DFT results

formula  symmetry  method  remark  result
tetragonal Ba2MgAu3Ge4  P-4m2  r²SCAN  -  formation enthalpy -0.6 eV/atom
rhombohedral CaCo2Ga  R-3m  r²SCAN  -  average Bader charge of Ca 1.38 e; average Bader charge of Co -0.54 e; average Bader charge of Ga -0.30 e
Cs4RbNaBi2  P-6m2  HSE06  -  calculated direct band gap 0.50 eV; bandgap calculated with spin–orbit coupling (SOC) 0.00 eV
C26H22N4O2  P-1  HSE06  -  calculated energy gap 2.8 eV
tetragonal LuSb2O4Cl  P4/mmm  HSE06  -  calculated direct band gap 2.45 eV; bandgap calculated with spin–orbit coupling (SOC) 1.78 eV; calculated direct band gap with SOC 2.42 eV
tetragonal Y2MnPt3Ge4  P-4m2  r²SCAN  metallic, and in good metals electrons carry most of the heat  bulk-to-shear modulus ratio 3.01; compressional wave velocity 4.32 km s⁻¹; transverse acoustic velocity 2.07 km s⁻¹; mean sound velocity v_m 2.33 km s⁻¹; Debye temperature (Θ_D) 263 K; minimum lattice thermal conductivity κ_min 0.68 W/m-K
GdIrIn  P-62m  r²SCAN  -  net magnetization 0.0 Bohr magnetons per atom
tetragonal ScPd4Au4  I4/mmm  r²SCAN  -  mean atoms-in-molecules (AIM) basin volume for Sc 9.8 Å³; mean atoms-in-molecules (AIM) basin volume for Pd 16.1 Å³; mean atoms-in-molecules (AIM) basin volume for Au 18.3 Å³
ZnVF6  P-1  r2SCAN+U  -  net magnetization 0.1 Bohr magnetons per atom
triple perovskite LiBa3Os2O9  -  r²SCAN  -  unscreened plasma frequency 0.59 eV; RMS Fermi velocity 0.84 ×10⁵ m/s; product of resistivity and mean free path 132 ×10⁻¹⁶ Ω m²; lowest Drude plasma frequency 0.47 eV; maximum Drude plasma frequency 0.77 eV; resistivity scaling figure of merit ρλ for the best axis 82.3 ×10⁻¹⁶ Ω m²
tetragonal LaCeSi  I4/mmm  r²SCAN  -  average Bader charge of La 1.26 e; average Bader charge of Ce 0.60 e; average Bader charge of Si -1.87 e
NiPdO3  R-3  r2SCAN+U  -  maximum spin moment within an atomic sphere 1.65 Bohr magnetons
monoclinic C28H24N2O2S  C2  r2SCAN+rVV10  -  electron density-of-states effective mass 7.4 mₑ; effective density of states at the conduction band edge at 300 K 5.1e+20 cm^-3; CB1–CB2 separation 0.00 eV; effective mass of holes 23 mₑ; hole DOS effective mass 13 mₑ; hole effective density of states (Nv) at 300 K 1.1e+21 cm^-3
Sr2Pd3Sn4Bi  P-4m2  r²SCAN  -  unscreened Drude plasma frequency ħω_p 3.76 eV; lowest principal unscreened plasma frequency 2.47 eV; energy of the lowest-lying plasmon 11.96 eV; Q_LSP (−ε′/ε″) at 633 nm 0.35; solar absorptivity of the opaque material 40 %; fraction of daylight transmitted by a 10-nm-thick film 32 %
CuFeCrO4  P4122  r2SCAN+U  -  Cu atomic magnetic moment μ(Cu) -0.55 Bohr magnetons; Fe atomic magnetic moment μ(Fe) 3.97 Bohr magnetons; Cr atomic magnetic moment μ(Cr) 2.39 Bohr magnetons
monoclinic Tl5CrSe4  C2/m  r2SCAN+rVV10  -  bandgap calculated with spin–orbit coupling (SOC) 0.00 eV